## gaseous BMe3, name: trimethylborane
PBE0-D3(BJ)//ωB97X-D3(BJ) results
vertical ionization energy: 10.58 eV
adiabatic ionization energy: 9.61 eV

## amorphous InGaZnO₄ generated with a cooling rate of 3 K/ps, O atom (bonded to 1 In, 1 Ga and 2 Zn; 3.75 Å from the defect) at an O vacancy (charge +2; the missing O was bonded to 3 Ga; nearest metals Ga at 1.7 Å, Ga at 2.1 Å, Ga at 2.7 Å, Ga at 2.7 Å and In at 3.3 Å)
DFT-r2SCAN results
remark: not checked against measurements; a learned potential made the glass; includes a lasting rearrangement of the glass; without the cell's charged background, about 0.2 eV higher per unit of positive charge; with the core hole its sign may differ
initial-state O 1s binding-energy shift (relative to its element's mean in the defect-free film): 0.28 eV
initial-state O 1s binding-energy shift (relative to the same atom without the defect): 0.02 eV

## baddeleyite-type HfO₂, Hf-site Mn (Mn_Hf), charge -2, spin 5/2, about C1 symmetry, nucleus: O with 2 Hf at 1.98 to 1.99 Å and 1 Mn at 2.24 Å, 2.24 Å from the atom with the most spin
DD-PBE0 on HSE06 geometries results
remark: the sign means little, as η is near 1
quadrupole coupling eQVzz/h of ¹⁷O: 0.63 MHz

## 4H-SiC, Si-site K (K_Si), on the 2a site with 4 C neighbours at a mean 1.88 Å, with the pure elements as reservoirs
rev-vdW-DF2 with HSE06 band edges results
remark: not converged with the cell's size; not checked against measurements
formation energy with Fermi level in mid gap: 9.39 eV
most stable charge with Fermi level in mid gap: 0.00 e

## a free-standing (101) film of 5 cation layers cut from tetragonal (P42/nmc) ZrO2, indexed on a 3.6 × 3.6 × 5.2 Å cell, with 4 × (O added as a peroxide) on each face per 45 Å² cell
r²SCAN+rVV10 results
remark: not checked against measurements
surface energy (mean of both faces, relative to the crystal and free O2 at 0 K): 2.12 J/m²
energy relative to the bulk monoclinic (P21/c) phase and free O2 at 0 K: 662.2 meV per cation
energy of the crystal that it was cut from relative to the bulk monoclinic (P21/c) phase: 60.9 meV per cation
energy change from the bare film (per O added as a peroxide, taking up O2, negative if favorable): 0.467 eV
magnitude of the difference between its faces' vacuum levels: 0.14 eV
change in ionisation energy from the bare film (from the bulk band edge, mean of both faces): 0.38 eV

## clean Ru(0001) surface, S atom (bonded to 3 Ru of the surface) of adsorbed atomic S, coverage 0.99 per nm²
PBEsol ΔSCF on r²SCAN+rVV10 geometries results
core-level S 2p3/2 binding energy (from the Fermi level, calibrated to one measured line): 161.70 eV

## hexagonal GaN (P63mc) with Cd substituting for 6.25% of the Ga atoms (2.7×10²¹ cm⁻³), periodic array of neutral dopants, at the undoped r2SCAN lattice, no spin-orbit coupling
HSE06 on r²SCAN geometries results
remark: not checked against measurements; its carriers are neither clearly free nor bound
magnetic moment per dopant: 1 μB
magnetic moment on Cd: 0.07 μB
magnetic moment on Cd's neighbors: 0.72 μB

## Li₂CdPb [Fm-3m], r2SCAN structure
LAK + Boltzmann transport with a constant mean free path results
remark: the same calculation in r2SCAN missed its lab check; the mean Hall coefficient's sign depends on the scattering that is assumed
ordinary weak-field Hall coefficient at 295 K (negative if electron-like): 1.07 ×10⁻¹⁰ m³/C

## hydrogen interstitial defect in amorphous In-Ga-Zn oxide of metal composition In:Ga:Zn = 1:4:1, 174-atom sample no. 8, Fermi level at the conduction band minimum, against ½H2
HISS results
remark: a learned potential made the glass; the activation energy is too high, to judge by measurements
lowest formation energy plus long-range migration barrier (charge +1): 1.35 eV

## grain boundary diffusion of Si along the Σ5 (210)[001] symmetric tilt grain boundary in fcc Cu
DFT-r2SCAN results
remark: this method missed its lab check
energy of the substitutional Si above the most stable state of Si there: 0.00 eV
energy of the pair of substitutional Si and a vacancy on Cu sites above the most stable state of Si there: 0.39 eV
energy of the Si interstitial or interstitialcy above the most stable state of Si there: 0.21 eV

## the gas-phase abstraction Ru(EtCp)2 + CH3 → Ru(cyclo[C(CH2CH2)CHCHCHCH])(EtCp) + CH4
transition-state theory with Eckart tunneling on PBE0-D3(BJ)//ωB97X-D3(BJ) results
remark: not checked against measurements
log10 of the rate constant in cm³ molecule⁻¹ s⁻¹ (100 °C, high-pressure limit): -17.9
log10 of the rate constant in cm³ molecule⁻¹ s⁻¹ (200 °C, high-pressure limit): -17.1
log10 of the rate constant in cm³ molecule⁻¹ s⁻¹ (300 °C, high-pressure limit): -16.4
log10 of the rate constant in cm³ molecule⁻¹ s⁻¹ (400 °C, high-pressure limit): -15.9

## gaseous WBr
PBE0-D3(BJ) results
W-Br distance (centre to ligand): 2.409 Å
intrinsic atomic orbital charge on the central W: 0.39 e
Bader charge on the central W: 0.54 e

## perovskite CaNiH₃, r2SCAN structure
DFT-HSE06 results
mean Fermi velocity: 9.08 ×10⁵ m/s

## gaseous CH3Cl
ωB97X-D3(BJ) results
dipole moment: 1.95 D

## Al [Fm-3m], substitutional-interstitial Ti-H pair (Ti on the Al site), 108-site supercell, 4.32 Å apart, sharing 1 host neighbour, H beside 4 Al
DFT-r2SCAN results
change in the relaxation volume on pairing: 0.0 Å³
largest displacement of a host atom: 0.14 Å
Bader charge of Ti: 0.91 e
shortest Ti-Al distance: 2.74 Å
displacement of Ti off the lattice site: 0.02 Å
Bader charge of H: -1.16 e

## pristine Ru(0001) compared with an amorphous Si₃N₄ surface carrying 4.3 NH₂ and 4.3 NH groups per nm², initial uptake of bis(ethylcyclopentadienyl)ruthenium after the inhibitor aniline (100 Pa; a full layer wherever it stays), precursor at 10 Pa
transition-state theory on optB88-vdW//r²SCAN+rVV10 (no better than guessing on published processes) results
remark: r2SCAN+rVV10 missed its lab check on sticking probabilities; first steps on ideal surfaces, not a film's selectivity; one patch of a glass that a learned potential made; the slab has a lower form; this approach missed its lab check on selectivity; uptake on Ru(0001) may be too high; uptake on Si3N4 is rough
log10 of the uptake rate on Ru(0001) over that on Si3N4 (150 °C): 20.4
log10 of the uptake rate on Ru(0001) over that on Si3N4 (250 °C): 17.5
log10 of the uptake rate on Ru(0001) over that on Si3N4 (350 °C): 15.5

## TiB₂ [P6/mmm], Si impurity, rich limits set by the pure elements or spontaneous vacancies, ignoring other compounds
DFT-r2SCAN results
remark: this method missed its lab check; may not be converged with the cell's size; this route is in doubt
equilibrium activation energy of diffusion by Ti vacancies, from its most stable site (Ti-rich): 14.16 eV
equilibrium activation energy of diffusion by Ti vacancies, from its most stable site (B-rich): 5.92 eV

## sapphire (Al₂O₃), Mg at an interstitial site (Mgᵢ)
DFT-HSE06 results
remark: a lower state may be missing; a charge may not be stable; this method missed its lab check on levels
zero phonon line (hole capture at charge +1): 7.70 eV
relaxation energy (hole capture at charge +1): 2.56 eV
mean phonon energy (hole capture at charge +1): 67 meV
lower bound on the Huang Rhys factor (hole capture at charge +1): 38.1
classical barrier to nonradiative capture (hole capture at charge +1): 2.59 eV
emission peak if radiative (hole capture at charge +1): 5.14 eV

## the gas-phase dissociative electron attachment e⁻ + MoF3Cl → MoF3⁻ + Cl
ωB97M-V//ωB97X-D3(BJ) results
remark: not checked against measurements; a ground state's spin is unsure
thermochemical threshold energy at 0 K: 2.06 eV

## NH₂/NH-terminated β-Si₃N₄(0001) with 6.0 NH₂ nm⁻² and 6.0 NH nm⁻², surface N atom (bonded to 2 H and Si, and to In of the adsorbate; donating an H bond to N; level with the adsorbate-free surface's top heavy atom) beside intact adsorbed InMe3, coverage 0.67 per nm²
r²SCAN ΔSCF on r²SCAN+rVV10 geometries results
remark: its lab check passed, but had no case like this
core-level N 1s binding energy (from the vacuum level of the adsorbate-free surface, calibrated to one measured line): 402.39 eV
core-level N 1s binding-energy shift (relative to the substrate's own line): 1.97 eV
initial-state part of the N 1s shift (relative to the substrate's own line): 1.38 eV
final-state (screening) part of the N 1s shift (relative to the substrate's own line): 0.59 eV

## OH-terminated α-cristobalite SiO₂(101) bearing 4.9 single Si–OH groups per square nanometer, O atom (in C9H17HfN2O3; bonded to 2 O) of the adsorbed product of the step O-Hf(C5H5)(NMe2)2* + O3 → O-Hf(NMe2)2(C5H5O3)* (earlier: HfCp(NMe2)3 binds at O-H and loses NMe2 as HNMe2), coverage 0.61 per nm²
r²SCAN ΔSCF on r²SCAN+rVV10 geometries results
remark: its lab check passed, but had no case like this; the product may have lower forms
initial-state part of the O 1s shift (relative to the substrate's own line): 2.72 eV

## OH-functionalized Si(100)-(2×1) with one OH/H pair on each dimer, identically oriented throughout the row, reaction O-H* + AlMe3 → O-AlMe2* + CH4 (first ligand exchange), 1.18 nm² cell
HSE06-D3(BJ)//r²SCAN+rVV10 with a ωB97M-V cluster correction results
remark: not checked against measurements
adsorption energy before reaction (negative if bound): -1.33 eV
reaction energy (from the separated reactants to the separated products): -2.44 eV
reaction energy (from the separated reactants to the adsorbed products, before desorption): -2.61 eV
desorption energy of the gaseous product: 0.17 eV

## gas-phase dissociative ionization e⁻ + SiPhCl3 → SiCl3⁺ + Ph + 2 e⁻
B2GP-PLYP-D3(BJ)//ωB97X-D3(BJ) results
remark: not checked against measurements
thermochemical threshold energy at 0 K: 12.26 eV

## Si impurity at the Σ9 (114)[1-10] symmetric tilt grain boundary in body-centered cubic Mo, one solute atom per 0.84 nm²
DFT-PBEsol results
remark: only its sign in r2SCAN was checked against measurements
Rice-Wang change in the work of separation per solute atom (negative if embrittling) (solute at its most stable site on either fracture surface): -0.43 eV

## gaseous NCO, name: the neutral radical of the isocyanato ligand
r²SCAN-D4//ωB97X-D3(BJ) results
remark: this method's mean absolute error is over its lab check's limit
adiabatic electron affinity: 3.35 eV

## defect complex V_O + 2 H near the heterointerface of an amorphous Al₂O₃ film on amorphous In₃GaZn₂O₈, 0.4 Å into the amorphous Al2O3 from interface 2
HISS results
remark: one site in one model; a nearby site is lower; a lower state of another sort isn't counted; includes a wider rearrangement of the stack; a lower structure may be missing; not checked against measurements
binding energy (positive if bound) relative to 2 free H atoms (charge +2 before and after): 5.01 eV
binding energy (positive if bound) relative to 2 free H atoms (Fermi level at the CBM of amorphous In3GaZn2O8): 5.01 eV

## first transition state in the aqueous cleavage of the As-O bond of As(OH)2-OAs(OH)2 (a cluster model of the native oxide of a III-V compound of As) by OH⁻, 3 further explicit waters, etchant at 1 mol/L, associative path; at this point: As-O forms
B3LYP-D4/C-PCM results
As-O distance (bond to the leaving group): 1.853 Å
magnitude of the imaginary frequency: 69 cm-1
As-O distance (forming bond): 2.548 Å
angle between the forming bond and the bond to the leaving group: 165 degrees

## zinc blende Si₀.₅Ge₀.₅, Si-site S (S_Si), an ordered alloy, net spin 0 μB at charge +2 and 1 μB at charge +1
HISS results
remark: such values missed their lab check
vertical emission energy if radiative (electron capture at charge +2): 0.67 eV
vertical photoionization energy (electron release from charge +1): 0.74 eV
vertical emission energy if radiative (hole capture at charge +1): 0.61 eV
vertical photoionization energy (hole release from charge +2): 0.68 eV

## t-phase ZrO₂ (P42/nmc) with 3.12% Ba (cation-site basis) and 1.56% compensating O vacancies (O-site basis), clamped to the polar phase's (001) plane at 0% biaxial strain, in its own lowest orientation, one quasi-random Zr31BaO63 cell
DFT-PBEsol results
remark: the same calculation in r2SCAN+rVV10 missed its lab check; the tetragonal cell has distorted in this method
energy relative to the polar Pca21 film: 27.9 meV per formula unit

## 4-layer stack of H-MoTe2 in AbA BcB AbA BcB stacking, sites lettered from the bottom, anions in capitals, doped by two symmetric gates, carriers at 300 K, atoms held fixed, steps are vacuum above minus below, each extrapolated to the plane midway between the outermost atoms
rev-vdW-DF2 results
remark: the same calculation in r2SCAN+rVV10 missed its lab check
electrostatic potential step with 3×10¹³ holes per cm²: -22.8 mV
electrostatic potential step with 1×10¹³ holes per cm²: -47.2 mV
electrostatic potential step with 0.3×10¹³ holes per cm²: -57.0 mV
electrostatic potential step with no carriers: -58.2 mV
electrostatic potential step with 0.3×10¹³ electrons per cm²: -58.5 mV
electrostatic potential step with 1×10¹³ electrons per cm²: -55.6 mV

## H₂S on the SrO-terminated, hydroxylated tetragonal SrTiO₃(001) surface (3.3 nm⁻² OH bridging two Sr atoms, 3.3 nm⁻² lattice OH), coverage 0.83 per nm², intact
r²SCAN+rVV10 results
remark: not checked against measurements; the real surface's reconstruction is left out; the surface is metastable, as it has a lower form; at best metastable, as a reacted form is lower in r2SCAN+rVV10
adsorption energy (negative if bound): -0.69 eV

## amorphous Ga₂O₃, Ga atom (neighbours O at 1.90, 1.91 and 1.91 Å; H at 2.13 Å; nearest metal Ga at 2.96 Å; 1.97 Å from the defect) with the most spin in its sphere at an O vacancy holding one H (charge 0; as H on metal; the missing O was bonded to 3 Ga; nearest metals Ga at 1.8 Å, Ga at 2.0 Å, Ga at 2.2 Å, Ga at 3.2 Å and Ga at 3.3 Å)
HSE06 on r²SCAN geometries results
remark: a learned potential made the glass; this form is never the stable one in HSE06
net s spin on the atom (in its PAW sphere): 0.239 electrons
net p spin on the atom (in its PAW sphere): 0.125 electrons
net d spin on the atom (in its PAW sphere): -0.001 electrons